Computed values

rearranged, fluorinated (110) surface of rutile TiO2 with terminal and bridging fluorine, after adsorbing 5.2 molecules of HF per square nanometer, reaction HF(g) → HF(surface, split or whole), surface unit cell of 1.15 nm² by RPBE//r²SCAN+rVV10 (remark: not checked against measurements; a rebuilt layer, which a real surface needn't reach; sensitive to the slab's thickness) => average reaction energy from zero to this coverage -0.62 eV, average reaction energy from 3.5 per nm² to this coverage -0.83 eV